(CH$_3$)$_3$CNH$_2$* → CH$_3$C(CH$_2$)(CH$_3$)NH$_2$* + H* on Ru(0001) precovered with 5.9 Cl/nm² (surface cell area 1.02 nm²) was studied in RPBE//rev-vdW-DF2 (remark: any barrier to entering the layer is left out), where its saddle-point energy with respect to the gaseous reactant equals 1.30 eV. the reaction MoH2Cp2* → MoH2(Cp)* + (Cp)* on Si-terminated tetragonal MoSi2(112) precovered with 6.1 Cl per nm² (surface cell area 1.65 nm²) was studied in optB88-vdW//rev-vdW-DF2 (remark: the same calculation in rev-vdW-DF2 missed its lab check on clean surfaces' barriers; the surface itself rearranges; the layer rearranges into a higher form than its reference, and a lower one may exist; the search may have missed a lower arrangement of the layer; may include a further rebuilding of the surface; DFT didn't follow the whole path), where its saddle-point energy with respect to the gaseous reactant equals 1.55 eV. Within r²SCAN+rVV10//rev-vdW-DF2, the reaction Rh(MeCp)(chd)* → Rh(MeCp)* + chd* on Rh(111) precovered with 10.2 H per nm² (1.57 nm² cell, chd: 1,3-cyclohexadiene) (remark: the same calculation in rev-vdW-DF2 missed its lab check on clean surfaces' barriers; any barrier to entering the layer is left out; the saddle is mainly another motion than the bond's breaking; the slab's lower magnetic state isn't used) is found to have a saddle-point energy with respect to the gaseous reactant of -0.07 eV. IrF$_6$* dissociation to IrF$_5$* + F* on F/Ir(211) with an initial coverage of 11.0 F atoms/nm² (surface cell area 1.09 nm²) was studied in RPBE//rev-vdW-DF2 (remark: the barrier may be too high, as the path starts above the reactants' lowest state; the layer rearranges into a higher form than its reference, and a lower one may exist; a lower path, on which other bonds change too, may exist), where its saddle-point energy with respect to the gaseous reactant equals 2.27 eV. Within RPBE//rev-vdW-DF2, Ni(CH$_2$CHCH$_2$)$_2$* → Ni(CH$_2$CHCH$_2$)* + CH$_2$CHCH$_2$* over NiSi(111) terminated by Ni and Si, I precoverage 5.2 nm⁻² (surface cell area 1.16 nm²) (remark: the saddle has no imaginary mode on a rigid slab; the surface itself rearranges; the top lies below the separated reactants or products) is found to have a saddle-point energy with respect to the gaseous reactant of 1.74 eV and a coverage-induced shift of the transition-state energy from its clean-surface value, both relative to the gas phase of 2.71 eV. Within rev-vdW-DF2, the reaction SiH$_3$CH$_3$* → CH$_3$* + SiH$_3$* on Si-terminated tetragonal WSi$_2$(112) precovered with 6.4 Br per nm² (surface cell area 1.24 nm²) (remark: this method missed its lab check on clean surfaces' barriers; the layer has a lower arrangement that the search missed; the surface itself rearranges; the layer rearranges into a higher form than its reference, and a lower one may exist; only an estimate, as no saddle converged) is found to have a saddle-point energy with respect to the gaseous reactant of 2.15 eV and a coverage-induced shift of the transition-state energy from its clean-surface value, both relative to the gas phase of 1.25 eV. Al(CH$_3$)$_3$* → Al(CH$_3$)$_2$* + CH$_3$* over IrAl(110) terminated by Al and Ir, Cl precoverage 7.8 nm⁻² (surface cell area 1.02 nm²) was studied in r²SCAN+rVV10//rev-vdW-DF2 (remark: the same calculation in rev-vdW-DF2 missed its lab check on clean surfaces' barriers; the layer rearranges into a higher form than its reference, and a lower one may exist; any barrier to entering the layer is left out; only an estimate, as no saddle converged), where its saddle-point energy with respect to the gaseous reactant equals -0.70 eV. Within rev-vdW-DF2, the reaction MoOF4* → MoF4* + O* on Mo(110) precovered with 23.2 B per nm² (1.12 nm² cell) (remark: this method missed its lab check on clean surfaces' barriers; DFT didn't follow the whole path) is found to have a saddle-point energy with respect to the gaseous reactant of -0.24 eV and a coverage-induced shift of the transition-state energy from its clean-surface value, both relative to the gas phase of 3.24 eV. Within rev-vdW-DF2, the reaction Ni(tmeda)Cl2* → NiCl2* + tmeda* on Al/Ni-terminated NiAl(110) precovered with 3.0 CH3CH(CH2)CH3 per nm² (1.64 nm² cell, tmeda: tetramethylethylenediamine) (remark: this method missed its lab check on clean surfaces' barriers; the path may rise further; any barrier to entering the layer is left out; only an estimate, as no saddle converged) is found to have a saddle-point energy with respect to the gaseous reactant of -0.61 eV. Si$_3$H$_8$* → SiH$_3$SiHSiH$_3$* + H* on Si-terminated C54-TiSi$_2$(111) with preadsorbed CH$_3$CH(CH$_3$)O at 4.4 nm⁻² (surface cell area 1.36 nm²) was studied in optB88-vdW//rev-vdW-DF2 (remark: the same calculation in rev-vdW-DF2 missed its lab check on clean surfaces' barriers; the layer has a lower arrangement that the search missed; the surface itself rearranges; counts from the reactant's rearranged layer; the top may be too high, as its layer is in a higher form than the reactant's; the search may have missed a lower arrangement of the layer), where its saddle-point energy with respect to the gaseous reactant equals 1.72 eV. Within RPBE//rev-vdW-DF2, the reaction Ru(Me-amd)2(CO)2* → Ru(Me-amd)(CO)2* + Me-amd* on Al-terminated RuAl(100) precovered with 4.3 C2H5 per nm² (1.61 nm² cell, Me-amd: N,N'-dimethylacetamidinate) (remark: the barrier may be too high, as the path starts above the reactants' lowest state; only an estimate, as no saddle converged) is found to have a saddle-point energy with respect to the gaseous reactant of 4.31 eV. Within r²SCAN+rVV10//rev-vdW-DF2, the reaction Cu(P(CH3)3)(acac)* → Cu(P(CH3)3)* + acac* on Al-terminated θ-CuAl2(001) precovered with 21.9 Cu per nm² (1.83 nm² cell, acac: acetylacetonate) (remark: the same calculation in rev-vdW-DF2 missed its lab check on clean surfaces' barriers; the saddle has no imaginary mode on a rigid slab; the surface itself rearranges; counts from the reactant's rearranged layer; the layer is metastable) is found to have a saddle-point energy with respect to the gaseous reactant of -3.25 eV. the reaction SiH2F2* → SiH2F* + F* on Co/Si-terminated CoSi2(110) was studied in rev-vdW-DF2 (remark: this method missed its lab check; a lower path, on which other bonds change too, may exist; it probably has a faster way to split; a reactant or product has no intact minimum), where its saddle-point energy with respect to the gaseous reactant equals 0.55 eV. the reaction AlH3(N(CH3)3)* → AlH3* + N(CH3)3* on Al/Sc-terminated Al3Sc(111) precovered with 2.5 acac per nm² (2.03 nm² cell, acac: acetylacetonate) was studied in r²SCAN+rVV10//rev-vdW-DF2 (remark: the same calculation in rev-vdW-DF2 missed its lab check on clean surfaces' barriers; the barrier may be too high, as the path starts above the reactants' lowest state), where its saddle-point energy with respect to the gaseous reactant equals 0.52 eV. the reaction RuCl2(CO)3* → RuCl2(CO)2* + CO* on Ru/Si-terminated CsCl-type RuSi(110) precovered with 6.2 CH3 per nm² (surface cell area 0.97 nm²) was studied in RPBE//rev-vdW-DF2 (remark: the surface itself rearranges; the layer rearranges into a higher form than its reference, and a lower one may exist), where its saddle-point energy with respect to the gaseous reactant equals 2.34 eV and its coverage-induced shift of the transition-state energy from its clean-surface value, both relative to the gas phase equals 3.17 eV. the reaction SiHCl3* → SiHCl2* + Cl* on Si-terminated TaSi2(10-12) precovered with 7.9 CH3O per nm² (1.53 nm² cell) was studied in r²SCAN+rVV10//rev-vdW-DF2 (remark: the same calculation in rev-vdW-DF2 missed its lab check on clean surfaces' barriers; the layer has a lower arrangement that the search missed; the surface itself rearranges; counts from the reactant's rearranged layer; the top may be too high, as its layer is in a higher form than the reactant's; the search may have missed a lower arrangement of the layer; may include a further rebuilding of the surface; the barrier may be too low, as DFT didn't follow the whole path), where its saddle-point energy with respect to the gaseous reactant equals 0.57 eV.